Calculated properties

| formula | symmetry | system | method | remark | result |
|---|---|---|---|---|---|
| gaseous Ti(C3H9SSi)2(C5H5)2 (C3H9SSi has SMILES C[Si](C)(C)[S-]) | - | from the crystal, s.g. P21/c, 8 f.u./primitive cell | rev-vdW-DF2 | - | dipole moment μ 2.35 D; average Ti–S bond length 2.416 angstrom; average Ti–C bond length 2.407 angstrom |
| uncovered monoclinic WO3 (001) | - | ligand transfer O* + CCl4 → O-CCl3* + Cl*, which hands Cl to a top W atom (originally bonded to 5 O), simulation cell with a 1.08 nm² cross-section parallel to the surface | r²SCAN+rVV10 | - | ZPVE correction to the adsorption energy before reaction 0.02 eV; ΔE_ZPE for the reaction, from isolated reactants to product 0.05 eV |
| bare anatase TiO2(101) | - | surface Ti atom (bonded to 5 O, and to Cl of the adsorbate; 0.8 Å below the adsorbate-free surface's top heavy atom; one of 3 alike) beside intact adsorbed TiCl4, coverage 0.86 per nm² | r²SCAN on r²SCAN+rVV10 geometries | - | Bader effective charge of titanium in the ground state 2.28 e; spread of initial-state Ti 2p3/2 binding-energy shifts over like sites (maximum minus minimum) 0.24 eV |
| HfZrO4 | Pc, #7 | pair made of an Y-for-Hf substitution and a N-for-O substitution (Y_{Hf}–N_{O}), ordered alloy, ground-state structure in each charge state | HSE | the supercell may bias an open shell's anisotropy; not checked against measurements | dΔE_f/dε for (001) in-plane biaxial strain (positive in tension), q = +3, ε_F = 0 at the VBM -272 meV/%; slope of defect formation energy vs. tensile strain, uniaxial stress along [100], charge +3, Fermi level at the valence band edge -132 meV/% |
| 4H-SiC | P6_3mc, #186 | pair made of a P-for-C substitution and a Mg-for-Si substitution (P_{C}–Mg_{Si}), energetically preferred configuration in each charge state | HSE | the spin is unsure; not checked against measurements | hydrostatic strain-induced shift in formation energy for charge state q = +1 at ΔV/V = -1.5%, with E_F at the valence band maximum 374 meV; hydrostatic strain-induced shift in formation energy for charge state q = +1 at ΔV/V = +1.5%, with E_F at the valence band maximum -368 meV; change in defect formation energy at -2% biaxial strain in the (001) plane for charge state +1, with the Fermi level at the VBM 1129 meV; change in defect formation energy at +2% biaxial strain in the (001) plane for charge state +1, with the Fermi level at the VBM -989 meV; strain-induced shift in formation energy for the lowest-energy defect orientation, uniaxial stress along [100], -1% strain, q = +1, E_F = E_VBM 261 meV; strain-induced shift in formation energy for the lowest-energy defect orientation, uniaxial stress along [100], +1% strain, q = +1, E_F = E_VBM -190 meV |
| elementary step H2O* → OH* + H* on CH2CHCH2-covered Mo(321) with 2.7 preadsorbed CH2CHCH2 per nm² | - | 1.11 nm² of surface per periodic cell | harmonic transition-state theory on r²SCAN+rVV10//rev-vdW-DF2 | the same calculation in rev-vdW-DF2 missed its lab check on clean surfaces' barriers | log10 k_b (s⁻¹ per site, unit coverages) at 300 °C -4.8 |
| bare Cu(111) | - | Si atom (bonded to 2 H and 2 C, and to 2 Cu of the surface) of intact adsorbed SiH2Me2, coverage 1.14 per nm² | r²SCAN+rVV10 | - | length of the Si–H bond 1.69 angstrom; length of the Si–C bond 1.87 angstrom; bond length between adsorbate Si and surface Cu 2.39 angstrom; vertical position with respect to the top non-H surface atom prior to adsorption 2.1 angstrom |
| TiSi2 | Cmcm, #63 | Fe diffusing interstitially, b > c > a | r²SCAN | a structure wasn't relaxed in its final electronic state | QTAIM charge of Fe in the ground-state configuration -1.86 e; magnetic moment of Fe in the lowest-energy state 0 μB; relaxation volume Ω_rel of the lowest-energy state 14.4 Å^3; minimum Fe-Si distance in the ground state 2.11 angstrom |
| α-cristobalite SiO2(101) slab bearing 4.9 single silanols (≡Si-OH) per square nanometer of surface | - | band of the Hf-Cl stretch of Cl bonded to Hf (one mode per cell) at the reacting site after the step B-O-H* + HfCl4 → B-O-HfCl3* + HCl (earlier: BCl3 binds at O-H and loses Cl as HCl, then H2O replaces the grafted group's Cl with OH, releasing HCl (twice)), cell covering 1.6 square nanometres | GGA-PBEsol | the product may have lower forms | bond length averaged over the stretching bonds 2.399 angstrom |
| sublimation 1/2 Ga2(C7H17N2O)2(Me)4(s) → GaC9H23N2O(g) (C7H17N2O has SMILES CN(C)CC([O-])CN(C)C) | - | molecular crystal, sp. gr. P-1, primitive cell with 1 formula unit, packing borrowed from the In analogue (hypothetical), fully ordered model of a disordered crystal | r²SCAN-D4//rev-vdW-DF2 | the same calculation in rev-vdW-DF2 missed its lab check on differences between like compounds | sublimation enthalpy ΔH_sub at 298 K 110.3 kJ/mol |
| amorphous ZrO2 | - | one triplet O2 molecule, at one cell's bottleneck, centred 0.95 Å from the nearest atom of the undisturbed glass, closest contact O to Zr 2.18 Å | r²SCAN on r²SCAN+rVV10 geometries | not checked against measurements; a learned potential made the glass; bonds of the glass change; the search can miss sites where the gas takes an electron or reacts; for the intact gas, which may also react with the glass; the gas reacts beyond the saddle; a structure isn't fully relaxed; the gas is partly an ion, which semilocal DFT favours; some of the gas's spin passes to the glass; the top is approximate, as no saddle converged | permeation barrier (highest point on the lowest-barrier path through the glass, relative to the free gas) 3.41 eV; E_a for diffusion (highest transition state on the easiest route through the glass vs. the most stable site) 2.28 eV |
| bixbyite (Ia-3) In2O3 with a hydroxylated (111) face carrying bridging OH at an areal density of 3.4 nm⁻² | - | O atom (in HOZn; bonded to H and Zn; accepting an H bond from O) of the adsorbed product of the step O-ZnEt* + H2O → O-Zn(OH)* + C2H6 (earlier: ZnEt2 binds at O-H and loses Et as C2H6), adsorbed at an areal density of 0.56/nm² | PBEsol ΔSCF on r²SCAN+rVV10 geometries | not checked against measurements; the product may have lower forms | O 1s chemical shift referenced to the oxygen atom bonded to 2 H in the free H2O molecule -3.64 eV |
| Cu2Al3 | P-3m1, #164 | unsupported nanowire of diameter 0.86 nm with its axis along [0001], made, wire stoichiometry Al12Cu8, 20 atoms in the 1D unit cell | PBEsol on rescaled r²SCAN geometries | not checked against measurements | excess energy with respect to bulk at 0 K 0.608 eV per atom; excess energy normalized by the nominal surface area at 0 K 1.44 J m-2 |
| additional Cl atom in a-TiN | - | average over simulation cells, zero-point energy not included | RPBE on rescaled r²SCAN geometries | not checked against measurements; the glass itself settled at a site, which makes this unsure; a most stable site has a host atom moved to another place, and a lower one may have been missed; one hop may have a higher saddle; an unconverged hop may be higher; a site's energy may be too low, if the glass itself settled; the chain of hops may not join up in DFT; for H in metallic glasses such barriers are mostly above the measured ones; a learned potential made the glass | diffusion barrier 3.81 eV |
| gas-phase Nb(CH3)3Cl2···Zn(C2H5)2 adduct formed prior to ligand exchange to Nb(C2H5)(CH3)3Cl and Zn(C2H5)Cl | - | singlet state | ωB97M-V//ωB97X-D3(BJ) | not checked against measurements | relative enthalpy at 298 K (vs. separated reactants) -22.2 kJ/mol |
| bare amorphous HfO2 | - | etch step *HfBr3 + HBr(g) → *HfBr3-Br + H (on 1 O), where Br is shared with Hf and Hf (HBr splitting its H-Br bond; once the site has reacted with 3 HBr), 1.19 nm² cell | RPBE//r²SCAN+rVV10 | not checked against measurements; a surface atom is also pulled from its site; one patch of a glass that a learned potential made; other bonds change too; the product isn't quite the equation's | energy change from the separated reactants to the product -1.20 eV |
| hydroxylated α-Al2O3(0001) with 15.3 bridging OH per nm² | - | reaction O-BCl2* + H2O → O-BCl(OH)* + HCl (co-reactant's ligand exchange; following O-H* + BCl3 → O-BCl2* + HCl; the grafted B is bonded to one O of the surface), calculated in a cell of 1.37 square nanometers | r²SCAN+rVV10 | - | Δμ_z per cell (z outward, surface after the step minus surface before, any gaseous product removed) -0.12 e Å |
| wurtzite BeO | P63mc | B on Be's site next to B on Be's site, charge -2, C1 symmetry, atom: the defect's B with the shorter distance to its nearest O, with 2 O, 1 B and 2 Be as neighbours | r²SCAN | - | on-site IFC along the stiffest principal axis (rest of the lattice fixed) 51.3 eV/Å²; middle eigenvalue of the on-site force-constant matrix with all other atoms held fixed 25.4 eV/Å²; lowest eigenvalue of the single-atom Hessian (all other atoms frozen) 17.8 eV/Å² |
| N in-diffusion saddle point for the mixed Si–Ti termination of Ti5Si3(0001) | - | N adlayer at 10.4 atoms nm⁻², 5 per cell, its weakest-bound atom between the most stable site no deeper than 2.15 Å and the most stable site 2.15–4.3 Å deep, other adatoms left on the surface | rev-vdW-DF2 | - | maximum displacement d_max of any host atom in response to all N in the supercell 1.00 angstrom; substrate distortion energy E_dist per cell from all nitrogen atoms combined 3.96 eV |
| a single Ag adatom on W(100) | - | - | transition-state theory on RPBE with r²SCAN+rVV10's prefactor | the same calculation in r2SCAN+rVV10 missed its lab check on barriers | single-path hopping rate in the second most favorable direction at 25 °C 440000 s⁻¹; single-path hopping rate in the second most favorable direction at 100 °C 9.1e+06 s⁻¹; single-path hopping rate in the second most favorable direction at 250 °C 2.9e+08 s⁻¹; single-path hopping rate in the second most favorable direction at 400 °C 2e+09 s⁻¹ |
| antipolar orthorhombic (Pbca) Hf0.5Zr0.5O2 with La on 12.5% of the cation sites and compensating vacancies on 3.12% of the O sites | - | clamped to the polar phase's (111) plane at -2% biaxial strain, in its own lowest orientation, one quasi-random Hf14Zr14La4O62 cell | GGA-PBEsol | not checked against measurements | min(a_pc, b_pc, c_pc) 5.035 angstrom; length of the middle pseudocubic axis 5.135 angstrom; longest pseudocubic lattice parameter 5.249 angstrom |
| amorphous In-Zn oxide (In:Zn = 2:1) | - | In atom (neighbours O at 2.13, 2.15, 2.19 and 2.20 Å; H at 1.74 Å; nearest metal Zn at 3.15 Å; 1.74 Å from the defect) at an O vacancy holding two H (charge 0; as two H on metals; the missing O was bonded to 1 In and 2 Zn; nearest metals Zn at 2.0 Å, In at 2.1 Å, Zn at 2.3 Å, In at 3.4 Å and In at 3.4 Å) | HSE06 ΔSCF on r²SCAN geometries | not checked against measurements; a learned potential made the glass | E_B(In 3d) − ⟨E_B(In 3d, defect-free film)⟩ 0.02 eV |
| the reaction CuI* → Cu* + I* on Al-terminated θ-CuAl2(001) precovered with 15.7 Al per nm² | - | 1.46 nm² cell | harmonic transition-state theory on r²SCAN+rVV10//rev-vdW-DF2 | the same calculation in rev-vdW-DF2 missed its lab check on clean surfaces' barriers; the surface itself rearranges | log10 of the reactive sticking probability at 300 °C 0.0 |
| GaP (F-43m) with Si on 3.12% of the P sites (7.7×10²⁰ cm⁻³) | - | periodic array of neutral dopants, at the undoped r2SCAN lattice, no spin-orbit coupling | r²SCAN | not checked against measurements | Fermi level position below the valence band maximum of the undoped host at the same hole concentration with a jellium background 0.215 eV |